Relaxed structures from a DFT study of Be on C's site next to Mg on C's site in C (Fd-3m)

They can include metastable forms, forms that only their symmetry keeps from distorting, and reference structures, such as a clean host or a free molecule. Many lattices were held, and may come from another functional. Learned potentials proposed many of the starting structures, and made any amorphous part.

A supercell with the defect (1 Be, 214 C and 1 Mg atoms, charge -2), relaxed in r2SCAN:
216
Lattice="0 0 10.6793 0 -10.6793 0 10.6793 0 0" pbc="T T T"
C 4.011 -10.234 0.447
C 7.565 -10.203 0.445
C 5.779 -8.448 0.449
C 4.007 -6.671 0.45
C 7.56 -6.663 0.45
C 2.229 -4.893 0.45
C 5.786 -4.889 0.445
C 9.345 -4.89 0.447
C 0.452 -3.121 0.449
C 4.011 -3.114 0.445
C 7.572 -3.104 0.437
C 2.238 -1.34 0.45
C 5.795 -1.328 0.437
C 9.376 -1.335 0.445
C 0.475 -10.263 0.473
C 2.243 -8.46 0.466
C 9.316 -8.426 0.472
C 0.44 -6.657 0.466
C 3.128 -9.344 1.349
C 6.66 -9.347 1.349
C 10.233 -9.346 1.336
C 1.337 -7.563 1.344
C 4.893 -7.561 1.339
C 3.115 -5.784 1.338
C 6.674 -5.777 1.336
C 10.235 -5.772 1.348
C 1.338 -4.006 1.339
C 4.898 -4.001 1.334
C 8.456 -3.999 1.333
C 3.123 -2.226 1.336
C 6.682 -2.218 1.328
C 10.233 -2.239 1.349
C 4.9 -0.444 1.333
C 8.465 -0.435 1.321
C 8.458 -7.536 1.363
C 1.364 -0.442 1.363
C 2.243 -10.239 2.241
C 5.779 -10.229 2.231
C 9.347 -10.233 2.22
C 0.444 -8.456 2.227
C 4.009 -8.454 2.231
C 7.561 -8.448 2.231
C 2.225 -6.674 2.23
C 5.784 -6.671 2.225
C 9.34 -6.657 2.241
C 0.446 -4.891 2.231
C 4.006 -4.894 2.225
C 7.564 -4.889 2.223
C 2.229 -3.116 2.225
C 5.789 -3.111 2.22
C 9.35 -3.121 2.231
C 0.452 -1.339 2.231
C 4.011 -1.336 2.223
C 7.572 -1.328 2.214
C 1.338 -9.346 3.118
C 4.892 -9.345 3.117
C 8.453 -9.343 3.113
C 3.115 -7.564 3.118
C 6.67 -7.561 3.116
C 10.233 -7.562 3.118
C 1.335 -5.785 3.118
C 4.894 -5.783 3.115
C 8.454 -5.775 3.12
C 3.116 -4.005 3.115
C 6.675 -4.001 3.111
C 10.234 -4.008 3.118
C 1.338 -2.229 3.116
C 4.898 -2.225 3.111
C 8.456 -2.224 3.109
C 3.124 -0.446 3.12
C 6.676 -0.444 3.109
C 10.236 -0.447 3.113
C 0.446 -10.238 4.002
C 4.008 -10.237 4.001
C 7.562 -10.234 3.999
C 2.226 -8.456 4.005
C 5.778 -8.454 4
C 9.341 -8.454 4.002
C 0.443 -6.674 4.005
C 4.003 -6.675 4.006
C 7.56 -6.671 4.002
C 2.225 -4.897 4.006
C 5.784 -4.893 4.003
C 9.342 -4.892 4.001
C 0.446 -3.122 4.001
C 4.006 -3.116 4.003
C 7.564 -3.114 3.998
C 2.229 -1.34 4.003
C 5.786 -1.336 3.998
C 9.345 -1.337 3.999
C 3.122 -9.349 4.887
C 6.661 -9.344 4.881
C 10.229 -9.35 4.891
C 1.334 -7.565 4.894
C 4.891 -7.564 4.894
C 8.445 -7.563 4.887
C 3.113 -5.786 4.896
C 6.671 -5.784 4.894
C 10.229 -5.777 4.887
C 1.335 -4.008 4.895
C 4.894 -4.005 4.893
C 8.453 -4.01 4.885
C 3.115 -2.229 4.894
C 6.673 -2.226 4.886
C 10.235 -2.239 4.882
C 1.337 -0.455 4.887
C 4.889 -0.446 4.885
C 8.452 -0.447 4.889
C 2.244 -10.244 5.765
C 5.768 -10.239 5.766
C 9.341 -10.238 5.782
C 0.441 -8.459 5.77
C 4.004 -8.456 5.783
C 7.543 -8.459 5.767
C 2.222 -6.678 5.787
C 5.779 -6.674 5.784
C 9.335 -6.656 5.765
C 0.443 -4.896 5.784
C 4.003 -4.897 5.784
C 7.56 -4.893 5.78
C 2.225 -3.12 5.784
C 5.784 -3.116 5.78
C 9.34 -3.132 5.766
C 0.44 -1.356 5.767
C 4.007 -1.34 5.78
C 7.56 -1.34 5.772
C 1.361 -9.379 6.649
C 10.201 -7.539 6.649
C 8.458 -2.253 6.646
C 6.646 -0.442 6.645
C 4.891 -9.346 6.671
C 8.422 -9.34 6.652
C 3.115 -7.565 6.675
C 6.665 -7.563 6.673
C 1.334 -5.785 6.675
C 4.891 -5.785 6.674
C 8.445 -5.778 6.673
C 3.115 -4.008 6.674
C 6.67 -4.006 6.671
C 10.233 -4.008 6.672
C 1.336 -2.234 6.673
C 4.893 -2.229 6.671
C 3.122 -0.455 6.672
C 10.239 -0.477 6.652
C 0.497 -10.337 7.512
C 7.536 -10.263 7.534
C 9.241 -8.404 7.513
C 9.316 -1.362 7.535
C 4.007 -10.238 7.563
C 2.24 -8.459 7.568
C 5.783 -8.456 7.566
C 0.441 -6.66 7.569
C 4.004 -6.674 7.566
C 7.543 -6.657 7.569
C 2.226 -4.896 7.566
C 5.778 -4.891 7.563
C 9.341 -4.893 7.564
C 0.443 -3.117 7.566
C 4.009 -3.122 7.563
C 7.561 -3.121 7.557
C 2.242 -1.356 7.569
C 5.778 -1.339 7.557
Be 0.033 -8.865 7.976
C 8.353 -0.545 8.328
C 8.422 -7.542 8.45
C 1.357 -0.477 8.449
C 3.119 -9.35 8.459
C 6.673 -9.346 8.455
C 4.891 -7.562 8.456
C 1.36 -7.539 8.488
C 3.122 -5.778 8.459
C 6.661 -5.772 8.453
C 10.229 -5.781 8.459
C 1.338 -4.008 8.456
C 4.892 -4.008 8.454
C 8.453 -4.003 8.453
C 3.128 -2.239 8.453
C 6.66 -2.239 8.456
C 10.233 -2.226 8.456
C 4.896 -0.447 8.453
Mg 9.604 -9.976 9.083
C 2.228 -10.238 9.348
C 5.789 -10.233 9.342
C 4.007 -8.454 9.348
C 5.768 -6.657 9.349
C 9.341 -6.673 9.347
C 0.446 -4.893 9.348
C 4.008 -4.892 9.346
C 7.562 -4.89 9.343
C 2.243 -3.132 9.349
C 5.779 -3.121 9.339
C 9.346 -3.11 9.342
C 4.01 -1.338 9.344
C 7.565 -1.335 9.313
C 0.496 -8.404 9.447
C 7.537 -8.426 9.373
C 2.244 -6.656 9.354
C 0.475 -1.363 9.373
C 4.896 -9.343 10.236
C 3.122 -7.563 10.244
C 6.647 -7.536 10.231
C 1.336 -5.778 10.244
C 4.889 -5.775 10.235
C 8.453 -5.779 10.236
C 3.124 -4.01 10.235
C 6.676 -3.999 10.233
C 10.236 -4.003 10.236
C 1.364 -2.253 10.231
C 4.9 -2.224 10.233
C 8.465 -2.211 10.224
C 3.12 -0.447 10.236
C 6.688 -0.435 10.224
C 1.357 -9.34 10.267
C 8.354 -9.219 10.335
C 10.239 -7.543 10.266
C 10.361 -0.545 10.335
